Computed values

CrMnAs2 (Pmma, no. 51) | DFT-r2SCAN | net spin moment 1.72 μB per atom
YTaFe2 (P4/mmm, no. 123) | DFT-r2SCAN | net spin moment 0.92 μB per atom
HfMn2 (P63/mmc) | DFT-r2SCAN | net spin moment 0.00 μB per atom
Ti5AuAl2 (I4/mmm, no. 139) | DFT-r2SCAN | net spin moment 0.00 μB per atom
LaY2Sn (P4/mmm, no. 123) | DFT-r2SCAN | net spin moment 0.38 μB per atom
Ni14RhGe (Amm2) | DFT-r2SCAN | net spin moment 0.62 μB per atom
AuIr5S8 (F-43m, no. 216) | DFT-r2SCAN | net spin moment 0.14 μB per atom
LiMn5Br12 (C2/m) | r²SCAN+U+rVV10 | net spin moment 1.33 μB per atom
BaMnGaF7 (C2/c, no. 15) | r²SCAN+U | net spin moment 0.00 μB per atom
Sr2PuVO6 (P21/c) | r²SCAN+U | net spin moment 0.50 μB per atom
V4O3F9 (P1, no. 1) | r²SCAN+U | net spin moment 0.19 μB per atom
Fe6CoPd12 (R-3, no. 148) | DFT-r2SCAN | net spin moment 1.33 μB per atom